DFT results

[r2SCAN+D3(BJ)] monoclinic Bi1 Br2 I1 (space group C2/m): energy of formation = -1.0 eV/atom
[PET-OMAD-S (machine-learned potential)] tetragonal ordered Al0.5In2.5Zr2 (space group P4/mmm): energy of formation = -0.3 eV/atom
[DFT (r2SCAN)] tetragonal Au5 In2 Sn1 (space group I4/mmm): energy of formation = -0.1 eV/atom
[DFT-PBEsol] trigonal Ag1 Cs1 F6 Li1 (space group P-31c): energy of formation = -1.8 eV/atom
[MACE-MPA-0 (machine-learned potential)] trigonal Hg3 Se5 Te1 Zn3 (space group P3m1): energy of formation = -0.4 eV/atom
[AM05] Sr2CoOsO6 (space group I4/m) (remark: doubtful: it includes the strain energy of another functional's geometry): energy of formation = -1.8 eV/atom
[DFT (LDA)] monoclinic ordered Ba1.5Sr0.5PdO3 (space group C2) (remark: doubtful: it includes the strain energy of another functional's geometry): energy of formation = -2.4 eV/atom
[vdW-DF2] hexagonal Cu1 Ni1 Sr2 (space group P6_3/mmc): energy of formation = -0.3 eV/atom
[hybrid DFT (HSE06)] tetragonal Ge1 Hg4 S1 Te4 (space group I4mm) (remark: doubtful: it includes the strain energy of another functional's geometry): energy of formation = -0.1 eV/atom
[DFT (r2SCAN)] rhombohedral Cu1 Ga1 S2 (space group R-3m): energy of formation = -0.5 eV/atom
[vdW-DF2] triclinic Ge2 Mg1 O5 (space group P-1) (remark: doubtful: it includes the strain energy of another functional's geometry): energy of formation = -2.0 eV/atom
[DFT (r2SCAN)] rhombohedral Al1 B6 Sb7 (space group R3): energy of formation = 0.3 eV/atom